tetragonal Al10 Ca1 Cr2(210) surface (P4/nmm, no. 129), terminated by Al (out of 4 Al) over Cr (out of CrAl), Al (out of CrAl), 3 Al (out of 4 Al) and 2 Al
functional: r²SCAN
outward shift δz of outer Al atoms with respect to mid-slab: -0.23 Å

monoclinic Mg1 O32 Si16(110) surface (P2/m, no. 10), terminated by Si (out of Si2O3) over SiO3 (out of Si2O3) and O
functional: r²SCAN
outward shift δz of outer Si atoms with respect to mid-slab: 0.17 Å

Ca2MoO4 (Pbca), (100) surface, ending in O over O and Ca2Mo
functional: r²SCAN+U
outward shift δz of outer O atoms with respect to mid-slab: -0.13 Å

monoclinic B2 Ba2 Cu1 O6(001) surface (C2/m, no. 12), terminated by Ba over 2 O
functional: r²SCAN
outward shift δz of outer Ba atoms with respect to mid-slab: -0.07 Å

WMo (Fd-3m), (111) surface, ending in Mo over W
functional: r²SCAN
outward shift δz of outer Mo atoms with respect to mid-slab: -0.28 Å

Ta2CN (P4/mmm), (110) surface, ending in Ta2CN over Ta2CN
functional: r²SCAN
outward shift δz of outer Ta atoms with respect to mid-slab: -0.14 Å
outward shift δz of outer C atoms with respect to mid-slab: 0.20 Å
outward shift δz of outer N atoms with respect to mid-slab: 0.09 Å

triclinic C4H14Br4N2Pb(-111) surface (P-1, no. 2), terminated by Br over HBr
functional: r²SCAN+rVV10
outward shift δz of outer Br atoms with respect to mid-slab: -0.38 Å

orthorhombic S1 Se2 Y2(101) surface (Immm, no. 71), terminated by YSe over S
functional: r²SCAN+rVV10
outward shift δz of outer Se atoms with respect to mid-slab: 0.21 Å
outward shift δz of outer Y atoms with respect to mid-slab: -0.21 Å

Nd2Ni2Al (Immm), (001) surface, ending in Nd over Ni2Al
functional: r²SCAN
outward shift δz of outer Nd atoms with respect to mid-slab: -0.13 Å

Pd6Te (R-3m), (0001) surface, ending in half a plane of Te over Pd
functional: r²SCAN
outward shift δz of outer Te atoms with respect to mid-slab: -0.32 Å

hexagonal Mo3 Se3 Tl1(21-30) surface (P63/m, no. 176), terminated by Se over half a plane of Mo2Se4, Tl, 2 Mo, Se and 2 Mo
functional: r²SCAN
outward shift δz of outer Se atoms with respect to mid-slab: -0.03 Å

tetragonal Mg2CoH5(101) surface, terminated by Mg2H3 over 2 H
functional: r²SCAN
outward shift δz of outer H atoms with respect to mid-slab: 0.08 Å
outward shift δz of outer Mg atoms with respect to mid-slab: -0.23 Å

double perovskite La2MgGeO6(10-11) surface, terminated by half a plane of Mg over O
functional: r²SCAN
outward shift δz of outer Mg atoms with respect to mid-slab: -0.35 Å

tetragonal Ge1 Sb1 Zr1(100) surface (P4/nmm, no. 129), terminated by half a plane of Ge1 Sb1 Zr1 over Ge1 Sb1 Zr1
functional: r²SCAN
outward shift δz of outer Ge atoms with respect to mid-slab: -0.05 Å
outward shift δz of outer Zr atoms with respect to mid-slab: -0.11 Å
outward shift δz of outer Sb atoms with respect to mid-slab: 0.06 Å

triclinic Al1 Bi2 Br1 Cl4 Se2(010) surface (P-1, no. 2), terminated by half a plane of Br over Cl
functional: r²SCAN+rVV10
outward shift δz of outer Br atoms with respect to mid-slab: 0.07 Å

patronite VS4(10-1) surface (C2/c, no. 15), terminated by S (out of 3 S) over 2 S (out of 3 S) and S
functional: r²SCAN+rVV10
outward shift δz of outer S atoms with respect to mid-slab: 0.01 Å

rhombohedral Ba2 Ge2 Sr1 Zn2(0001) surface (R-3m, no. 166), terminated by Ba over ZnGe
functional: r²SCAN+rVV10
outward shift δz of outer Ba atoms with respect to mid-slab: -0.03 Å

farringtonite-type Co3(PO4)2(011) surface, terminated by O (out of PO) over Co, O, P (out of PO) and O
functional: r²SCAN+U
outward shift δz of outer O atoms with respect to mid-slab: -0.15 Å

hexagonal Ir1 Li2 Si3(10-10) surface (P63/mmc, no. 194), terminated by Li2Si over 2 Si
functional: r²SCAN
outward shift δz of outer Li atoms with respect to mid-slab: -0.22 Å
outward shift δz of outer Si atoms with respect to mid-slab: -0.02 Å

KZnSb (P63/mmc), (10-10) surface, ending in Zn (out of ZnSb) over Sb (out of ZnSb) and 2 K
functional: r²SCAN+rVV10
outward shift δz of outer Zn atoms with respect to mid-slab: -0.33 Å

hexagonal Ga3 Sc5(11-22) surface (P63/mcm, no. 193), terminated by Ga over 2 Sc
functional: r²SCAN
outward shift δz of outer Ga atoms with respect to mid-slab: -0.36 Å

DyCuGe (P63mc), (10-10) surface, ending in half a plane of Dy over CuGe
functional: r²SCAN
outward shift δz of outer Dy atoms with respect to mid-slab: -0.28 Å

tetragonal Bi2 Pd4 Sb2 Zr3(001) surface (I-42m, no. 121), terminated by half a plane of ZrBi2 over 2 Pd
functional: r²SCAN
outward shift δz of outer Zr atoms with respect to mid-slab: -0.16 Å
outward shift δz of outer Bi atoms with respect to mid-slab: 0.02 Å

LaRhIn2 (Cmcm), (010) surface, ending in La over 2 In
functional: r²SCAN
outward shift δz of outer La atoms with respect to mid-slab: -0.25 Å